Computed values

Formula & Functional & Remark & Hole barrier [eV] \\
\hline
a-Sm0.6Lu0.4O1.09N0.27 deposited on 4H-SiC & r2SCAN with hybrid band edges & a learned potential made the glass; 4f levels left out & 0.696 \\